Ti3TaSi8 (space group C222), Mn substituting for Ti (site 2 of 2), 1 in 6 | r2SCAN | density of states within about 0.4 eV of the Fermi level 0.299 states/eV per atom | spin polarisation near the Fermi level 6.29 % | net spin moment of the cell 2.333 μB | largest spin moment on one atom 2.488 μB
ordered Si2.5Ge1.5C (space group Cm) | GFN1-xTB (tight binding) | density of states within about 0.4 eV of the Fermi level 0.093 states/eV per atom